{"formula": "C36 TiCo2", "sg": "P63/mmc", "xc": "r2SCAN meta-GGA", "states at the Fermi level per eV per atom of its element (Ti 3d)": 0.98, "states at the Fermi level per eV per atom of its element (Co 3d)": 0.77}
{"formula": "Zr2CoPd", "sg": "C2/m", "xc": "r2SCAN meta-GGA", "states at the Fermi level per eV per atom of its element (Zr 4d)": 0.60, "states at the Fermi level per eV per atom of its element (Co 3d)": 0.29, "states at the Fermi level per eV per atom of its element (Pd 4d)": 0.088}
{"formula": "GdMg3PtRu2Y2", "sg": "Amm2", "xc": "r2SCAN meta-GGA", "states at the Fermi level per eV per atom of its element (Gd 5d)": 0.26, "states at the Fermi level per eV per atom of its element (Gd 4f)": 0.017, "states at the Fermi level per eV per atom of its element (Y 4d)": 0.28, "states at the Fermi level per eV per atom of its element (Ru 4d)": 0.44, "states at the Fermi level per eV per atom of its element (Pt 5d)": 0.062}
{"formula": "B4HfY", "sg": "P6/mmm", "xc": "r2SCAN meta-GGA", "states at the Fermi level per eV per atom of its element (Y 4d)": 0.52, "states at the Fermi level per eV per atom of its element (Hf 5d)": 0.37, "states at the Fermi level per eV per atom of its element (B 2p)": 0.078}